Computed values

hexagonal Bi2O9Si3 (P6_3/m, #176), niobium incorporated on the bismuth sublattice (NbBi), 1 out of 4
functional: vdW-DF
total magnetization of the cell: 2 Bohr magnetons
largest local magnetic moment (spin contribution): 1.553 Bohr magnetons

monoclinic AuSe3SrY (P2_1/m, #11)
functional: r2SCAN meta-GGA
electron effective mass m*: 0.28 m0

orthorhombic Ag3Cu5Fr6Rb2 (Fmmm, #69)
functional: BEEF-vdW
remark: doubtful: it includes the strain energy of another functional's geometry
heat of formation: 0.21 eV per atom

rhombohedral BaO8Se2Sr (R-3, #148)
functional: DFT (PBEsol)
heat of formation: -1.73 eV per atom

TiS2 (P-3m1), Cu substituting for Ti, 1 in 9
functional: rVV10
lattice constant a: 3.443 Å
c lattice constant: 5.650 Å
mean dopant–neighbour distance over the 6 closest atoms: 2.444 Å
change in cell volume per atom: -1.087 %

Rb2CdSnCl6 (R-3), (10-10) surface, 4.4 Å film
functional: r2SCAN meta-GGA
calculated E_g (direct): 4.345 eV

Rb4Hg2O (C2/m), (110) surface, 12.3 Å film
functional: HISS
electron work function: 1.84 eV

Heusler AlHfNi2 (Fm-3m, #225), (110) facet, d_slab = 8.5 Å
functional: WC
electron work function: 3.76 eV

monoclinic Ba2N3Ta (C2/c, #15), (001) facet, d_slab = 13.2 Å
functional: HSE06 hybrid DFT
nearest-neighbor distance averaged over all atoms: 2.177 Å
film thickness t from the outermost nuclear positions: 11.59 Å
minimum nearest-neighbour distance: 1.874 Å

tetragonal Cu4MnTe4 (I-42m, #121)
functional: BEEF-vdW
density of electronic states g(E) within roughly 0.2 eV on either side of the Fermi level: 0.404 states/eV per atom
spin polarisation in the vicinity of the Fermi level: 42.59 %
largest local magnetic moment (spin contribution): 3.524 Bohr magnetons

tetragonal Cr4FeNb5 (P4/mmm, #123), (110) facet, d_slab = 4.3 Å
functional: HSE06 hybrid DFT
total magnetic moment per atom: 0.94 μB per atom

tetragonal BrClLi2 (P-4m2, #115), tellurium incorporated on the bromine sublattice (TeBr), 1 out of 8
functional: HSE06 hybrid DFT
calculated widest DOS gap near the Fermi level E_F: 3.362 eV
calculated HOMO-LUMO energy gap ΔE_HL: 1.010 eV
total magnetization of the cell: 1 Bohr magnetons
largest local magnetic moment (spin contribution): 0.560 Bohr magnetons

monoclinic La4N2Se3 (C2/c, #15), germanium incorporated on the nitrogen sublattice (GeN), Ge doping level: 12.5%
functional: DD-RSH-CAM
remark: doubtful
calculated widest DOS gap near the Fermi level E_F: 1.160 eV

trigonal InS3Si (P-31m, #162)
functional: rev-vdW-DF2
V/N: 21.9 Å³/atom

Ag8Cu8PO11 (C222)
functional: DFT (PBEsol)
density of electronic states g(E) within roughly 0.4 eV on either side of the Fermi level: 0.323 states/eV per atom

tetragonal CaPt2Y (P4/mmm, #123)
functional: vdW-DF-C09
density of electronic states g(E) within roughly 0.2 eV on either side of the Fermi level: 0.419 states/eV per atom
mean carrier speed at the Fermi energy: 7.465 10⁵ m/s